First-principles data

Compound & Symmetry & Case & Theory & Result \\
\hline
NbCo4Zn4 & I4/mmm, no. 139 & - & r²SCAN & crystal density 8.42 g/cm^3; energy above the convex hull of competing phases 81 meV/atom; cohesive energy (E_coh) 3.51 eV atom⁻¹; N(EF) 0.43 per eV per atom \\
Ag3Al5S9 & P1 & - & r²SCAN & crystal density 3.38 g/cm^3; energy above the convex hull of competing phases 54 meV/atom; cohesive energy (E_coh) 4.08 eV atom⁻¹ \\
CsCu2TaTe2S2 & Ama2, no. 40 & - & r²SCAN+rVV10 & crystal density 5.62 g/cm^3; energy above the convex hull of competing phases 27 meV/atom; cohesive energy (E_coh) 4.33 eV atom⁻¹ \\
Hg4Be3SnTe8 & P-4, no. 81 & - & r²SCAN+rVV10 & crystal density 6.69 g/cm^3; energy above the convex hull of competing phases 104 meV/atom; cohesive energy (E_coh) 2.57 eV atom⁻¹ \\
PaO(OH)3·2H2O & C2 & no spin & r²SCAN+rVV10 & crystal density 4.06 g/cm^3; cohesive energy (E_coh) 4.55 eV atom⁻¹ \\
BiO2 & C2/c, no. 15 & - & r²SCAN & crystal density 9.37 g/cm^3; energy above the convex hull of competing phases 36 meV/atom; cohesive energy (E_coh) 3.72 eV atom⁻¹ \\
BeGa2GeAs4 & I-42m, no. 121 & - & r²SCAN & crystal density 5.08 g/cm^3; energy above the convex hull of competing phases 10 meV/atom; cohesive energy (E_coh) 3.43 eV atom⁻¹ \\
V3Mo2Re4N8 & P-6m2 & - & r²SCAN & crystal density 11.88 g/cm^3; energy above the convex hull of competing phases 36 meV/atom; cohesive energy (E_coh) 6.15 eV atom⁻¹; N(EF) 0.23 per eV per atom \\
CoNiGa2 & Fm-3m, no. 225 & - & r²SCAN & crystal density 8.94 g/cm^3; energy above the convex hull of competing phases 33 meV/atom; cohesive energy (E_coh) 4.05 eV atom⁻¹; N(EF) 0.23 per eV per atom \\
PtGaGeSe6 & Cm, no. 8 & - & r²SCAN+D4 & crystal density 7.02 g/cm^3; energy above the convex hull of competing phases 107 meV/atom; N(EF) 0.47 per eV per atom \\
Pd3Pt3BBi2 & P-62m, no. 189 & - & r²SCAN & crystal density 14.77 g/cm^3; cohesive energy (E_coh) 4.56 eV atom⁻¹; N(EF) 0.325 per eV per atom \\
Mg2SbI & I-42d, no. 122 & - & r²SCAN+rVV10 & crystal density 3.47 g/cm^3; energy above the convex hull of competing phases 148 meV/atom; cohesive energy (E_coh) 2.59 eV atom⁻¹ \\